Calculated properties

When gaseous NiH(iPr-amd) (name: (N,N'-diisopropylacetamidinato)hydridonickel) is calculated with ωB97M-V//ωB97X-D3(BJ), the Ni 3d weight in the excess-electron MO of the relaxed anion is 87 %, the Ni 4s weight in the excess-electron MO of the relaxed anion is 9 % and the root-mean-square (RMS) radius of the orbital occupied by the extra electron in the geometry-optimized anion is 1.0 Å.